Computed values

At the DFT (r2SCAN) level, MgBeSe2 [Cm] shows an E_hull of 60 meV per atom, an atomization energy per atom of 3.79 eV per atom and a theoretical density of 3.71 g/cm^3.